| crystal | symmetry | method | Drude plasma energy ħΩ_p [eV] | rms electron group velocity at EF [×10⁵ m/s] | resistivity–mean free path product (ρλ) [×10⁻¹⁶ Ω m²] | minimum plasma energy ħω_p [eV] | plasma frequency along the direction where it is highest [eV] | product of bulk resistivity and mean free path (ρ0λ) along the optimal axis [×10⁻¹⁶ Ω m²] |
|---|---|---|---|---|---|---|---|---|
| Ca4 Cu1 Pt1 | C2/c, monoclinic | r2SCAN | 2.97 | 4.32 | 25.7 | 2.50 | 3.57 | 18.8 |
| Bi3 Ca7 N2 | Cmmm, orthorhombic | r2SCAN+rVV10 | 1.90 | 3.10 | 45.7 | 1.30 | 2.30 | 30.4 |
| Ga2 Ge2 Mg1 | P3̄m1, trigonal | r2SCAN | 3.78 | 6.70 | 24.0 | 3.09 | 4.09 | 20.3 |
| Pt3 Rh2 Se10 | P3̄m1, trigonal | r2SCAN+rVV10 | 1.99 | 3.22 | 44.8 | 0.96 | 2.34 | 31.9 |
| ordered Mg₀.₅Zn₀.₅Zr | P4mm, tetragonal | r2SCAN | 3.73 | 3.98 | 15.3 | 2.44 | 4.22 | 12.0 |
| Ca2 Pd2 Zn3 | C2/m, monoclinic | r2SCAN | 4.95 | 6.37 | 13.9 | 4.16 | 5.31 | 12.4 |
| Ga1 La3 Rh1 | C2/m, monoclinic | r2SCAN | 1.92 | 2.32 | 33.1 | 1.75 | 2.01 | 30.3 |
| Ba5 P1 Rh1 | P2₁/m, monoclinic | r2SCAN+rVV10 | 1.01 | 2.09 | 107 | 0.32 | 1.25 | 69.0 |